With ωB97M-V (PySCF), we obtain for the loss of COF2 from F2(H3SiO)Si–OCF3 a reaction barrier height ΔE‡ of 1.349 eV.